GGA-PBEsol gives TaWMo (Amm2) a density of states within about 0.2 eV of the Fermi level of 0.461 states/eV per atom, a Drude plasma energy (mean over directions) of 7.351 eV and a resistivity times mean free path, ρλ (mean over directions) of 8.186 10⁻¹⁶ Ω m².
HSE06 gives Ni2Ga2Ge (P-3m1) a density of states within about 0.2 eV of the Fermi level of 0.195 states/eV per atom.
HSE06 gives CuMoZr2 (P4/mmm) (on the lattice of Zr2MoAu) a density of states within about 0.2 eV of the Fermi level of 0.740 states/eV per atom and a mean Fermi velocity of 4.335 10⁵ m/s.
r2SCAN+SOC predicts that ordered Pd2Ge0.5Si0.5 (P4/mmm) has a density of states within about 0.2 eV of the Fermi level of 0.316 states/eV per atom.